compound; symmetry; case; method; remark; result
clean Ru(0001) surface; -; "surface Ru atom (bonded to 9 Ru, and to Mo of the adsorbate; level with the adsorbate-free surface's top heavy atom; one of 2 alike) beside the adsorbed product of the step MoO2Cl* → MoO2* + Cl* (earlier: MoO2Cl2 dissociates at its bond to Cl), adsorbed at an areal density of 0.99/nm²"; r2SCAN on r2SCAN+rVV10 geometries; the product may have lower forms; "ground-state Bader charge of Ru -0.20 e; Bader charge of Ru with the core hole (hole charge included) -0.48 e; range of initial-state Ru 3d5/2 core-level shifts among like atoms (max − min) 0.06 eV"
gas-phase electron-impact dissociative ionization CFBrI₂ + e⁻ → I⁺ + CFBrI + 2e⁻; -; -; r2SCAN-D4//ωB97X-D3(BJ); -; thermodynamic threshold energy at 0 K 12.04 eV
amorphous InGaZnO4; -; Zn atom (bonded to 4 O at 1.93 to 2.03 Å), defect-free, quenched sample 5; LAK on r2SCAN geometries; "such values missed their lab check; a learned potential made the glass"; nuclear quadrupole coupling constant C_Q of ⁶⁷Zn -21.0 MHz
dissociative electron capture by gaseous AsO₂ to give AsO + O⁻; -; -; r2SCAN-D4//ωB97X-D3(BJ); not checked against measurements; thermodynamic threshold energy at 0 K 2.43 eV
near-interface dangling-bond defect on a Si atom bonded to three other Si atoms, in HfO₂/SiO₂ on (001) silicon; -; 0.6 Å into the Si from interface 4, the lower (001) face of Si against SiO2, total charge 0, reaction: Si-H + H2O → Si-OH + H2; r2SCAN meta-GGA; "one path at one site in one model; an end point may not be fully relaxed; not checked against measurements"; energy of the activated complex (ref. charge-neutral passivated site alone and free H₂O) 1.77 eV
a-HfO₂ (6.7 OH/nm²); -; "reaction O-[C3H9Si]* + Hf(MeCp)2Me(OMe) → O-Hf(MeCp)2(OMe)* + [C3H9Si]Me (Hf(MeCp)2Me(OMe) = methoxo(methyl)bis(methylcyclopentadienyl)hafnium) at a full inhibitor layer of (dimethylamino)trimethylsilane (bound by SiMe3(NMe2) + H* → SiC3H9* + C2H7N; 2.5 per nm²), 1.19 nm² periodic slab, gas held at 10 Pa"; transition-state theory on rev-vdW-DF2//r2SCAN+rVV10; "not checked against measurements; a higher saddle may lie on the way; a spectator ligand has slipped on or left its metal; an unconfirmed saddle; one patch of a glass that a learned potential made; with estimated vibrations"; log10[k(250 °C)/s⁻¹] for the adsorbed precursor state reacting -23.9
isolated slab with 4 metal-atom layers built from bulk ferroelectric Pca21 Hf₀.₅Zr₀.₅O₂ in the (101) orientation; -; P ∥ c, alt. Hf/Zr planes, 1×2 cell, 1 O²⁻ per 74 Å² relocated from (−) face to (+) face; HSE06 on r2SCAN+rVV10 geometries; "not checked against measurements; it may have no barrier to the lower form; only metastable; the k-mesh can miss a band edge"; "ionisation energy EI on the P+ side 6.98 eV; ionisation energy at the polarisation's negative face 6.78 eV; χ (P⁺ surface) 2.25 eV; E_vac − E_CBM at the negative polar face 2.05 eV; computed band gap Eg (counting any surface states) 4.73 eV"
gas-phase dissociation ZnEtI⁺ → ZnI + C2H5⁺; -; -; ωB97M-V//ωB97X-D3(BJ); not checked against measurements; D(0 K) 1.69 eV
CF₂ on clean NiSi(010) (Pnma setting, b the shortest axis); -; coverage 0.89 per nm², reacted: split into CF (on Ni and Si) and F (on Si), 1 C-F bond opened; rev-vdW-DF2; "not checked against measurements; the thin slab distorts; the surface is metastable, as it has a lower form; other products may be lower"; energy of reactive adsorption from the gas phase, negative for exothermic adsorption -4.16 eV
Co; Fm3̄m, cubic; free-standing 1.8 nm thick (111) film, 9 ML thick; GGA-PBEsol; this method missed its lab check on elements' work functions; WF 5.17 eV
exchange reaction NiCl₂(g) + Si₂H₆(g) → NiHCl(g) + SiH₃SiH₂Cl(g); -; -; PW6B95-D3(BJ)//ωB97X-D3(BJ); not checked against measurements; enthalpy of reaction at 298 K 63.3 kJ mol⁻¹
C in place of one Ir atom 3.8 Å below the Ir(100) surface; -; C relaxes off the site; rev-vdW-DF2; the real surface reconstructs, unlike this one; "vertical offset of C above the highest atoms of the clean substrate -3.73 angstrom; C displacement from the ideal lattice site 1.89 angstrom; r(C–nearest Ir) 2.02 angstrom; AIM atomic charge q_C -0.51 e; maximum displacement of the host atoms 0.12 angstrom"
MgSiO₃ (amorphous); -; reaction Si-O + H2O → Si-OH + H-O of one molecule with one Si-O bond, single representative site, bond length 1.61 Å, nearest neighbors 4 O for the attacked Si and 1 Si and 3 Mg for the leaving O, whose other bonds lie at 82°, 99° and 113° to the breaking bond; r2SCAN+rVV10; "barely checked against measurements; a learned potential made the glass; other bonds change too; probably about 0.2 eV too low, to judge by coupled cluster on molecules; the search is unsure in glasses with a metal; the attacked bond doesn't fully break"; transition-state energy relative to the gas-phase molecule and pristine glass 1.41 eV
TaI₅/SiH₃CH₃ thermal ALD of TaSi₂ (TaI₅ dosed first) on Si-terminated TaSi₂(101̄2); -; doses: 10 Pa for 2 s then 100 Pa for 10 s, with 5 s purges; a mean-field microkinetic model on RPBE//rev-vdW-DF2 (worse than guessing on published processes); "this model missed its lab check; growth from the precursor alone may be false; saturation is unsure, as dense layers rebuild the surface; no growth of TaSi2, with solid TaC favoured; that may be false, as this functional puts deposition too far uphill; not yet steady"; "net Si atom uptake per ALD cycle at 100 °C -0.018 atoms/nm²; net Ta atom uptake per ALD cycle at 100 °C 0.00 atoms/nm²"
surface dissociation step IrCl(CO)* + * → Ir(CO)* + Cl* on Al/Ir-terminated IrAl(110); -; -; rev-vdW-DF2; this method missed its lab check; transition-state energy relative to the adsorbed reactant 0.54 eV
N_O defect in amorphous In₂O₃; -; on a threefold-coordinated O site with In neighbors at 2.04, 2.05 and 2.10 Å in the pristine host; DD-PBE0; "a learned potential made the glass; not checked against measurements, and a related check on crystals missed; a single hole may be bound too weakly; one site in one model; may include the glass's own relaxation"; U_eff -0.59 eV